DFT results

We ran r2SCAN+rVV10 on Br2 Cu2 P8 Se3 (space group Pbcm) and found that its shortest P–P bond length is 2.20 Å, its shortest Cu–P distance is 2.21 Å, its shortest P–Se distance is 2.26 Å and its shortest Cu–Br distance is 2.43 Å.

When Cr2 Ir1 Ni5 (space group Pbam) is calculated with r2SCAN, the shortest Cr–Ni distance is 2.49 Å, the shortest Ni–Ni bond length is 2.50 Å and the shortest Ni–Ir distance is 2.54 Å.

We ran r2SCAN+rVV10 on YScSb (space group I4/mmm) and found that its shortest Sc–Sb distance is 3.05 Å and its shortest Y–Sb distance is 3.15 Å.

We ran r2SCAN on Ac2TiP2N6 (space group R-3m) and found that its shortest P–N distance is 1.62 Å, its shortest Ti–N distance is 2.06 Å and its shortest Ac–N distance is 2.82 Å.

When Cl6 Cs1 Mn1 Mo1 (space group P312) is calculated with r2SCAN+U+rVV10, the shortest Mo–Cl distance is 2.48 Å, the shortest Mn–Cl distance is 2.54 Å and the shortest Cs–Cl distance is 3.42 Å.

We ran r2SCAN on Ti6VSn (space group Amm2) and found that its shortest Ti–Ti bond length is 2.75 Å, its shortest Ti–Sn distance is 2.84 Å and its shortest Ti–V distance is 2.84 Å.

We ran r2SCAN on Ba3 Cu2 (space group P4/mbm) and found that its shortest Cu–Cu bond length is 2.45 Å and its shortest Ba–Cu distance is 3.41 Å.

When ZrTaGe2Sb2 (space group P4mm) is calculated with r2SCAN, the shortest Ge–Ge bond length is 2.67 Å, the shortest Ta–Ge distance is 2.76 Å, the shortest Zr–Ge distance is 2.87 Å, the shortest Ta–Sb distance is 2.91 Å and the shortest Zr–Sb distance is 2.94 Å.

We ran r2SCAN+rVV10 on Cs2 Fe1 S4 Ti1 (space group Fddd) and found that its shortest Ti–S distance is 2.28 Å, its shortest Fe–S distance is 2.30 Å and its shortest Cs–S distance is 3.59 Å.

When Rb₂NaCmBr₆ (space group Fm3̄m) is calculated with r2SCAN+rVV10, the shortest Na–Br distance is 2.81 Å, the dNN(Cm–Br) is 2.82 Å and the shortest Rb–Br distance is 3.98 Å.

We ran r2SCAN on Al1 Pd1 Sc2 (space group P4/mmm) and found that its shortest Sc–Al distance is 2.89 Å and its shortest Sc–Pd distance is 2.89 Å.

We ran r2SCAN on As1 Se1 Ti1 (space group Immm) and found that its shortest As–As bond length is 2.47 Å and its shortest Ti–Se distance is 2.61 Å.